Crystal	Space group	Case	Theory	Remark	Result
PtAg3	Pm-3m	Lu substituting for Pt, 1 in 8	BEEF-vdW	-	density of states within about 0.4 eV of the Fermi energy 0.318 states/eV per atom
trigonal AgCo2Ru	P3m1, No. 156	-	DFT (PBEsol)	without LO-TO splitting	highest optical phonon frequency at Γ 313 cm⁻¹